{"compound": "GaAl4As5", "space_group": "R3m", "system": "under biaxial strain of +2.4% in the (0001) plane", "method": "PBE", "strain energy [meV/atom]": 12.06, "average in-plane stress (tensile positive) [GPa]": 3.320}
{"compound": "rock-salt TiN", "space_group": "Fm-3m", "system": "+1.6% biaxial strain in the (111) plane", "method": "MEAM (force field)", "strain energy [meV/atom]": 9.022, "average in-plane stress (tensile positive) [GPa]": 9.176}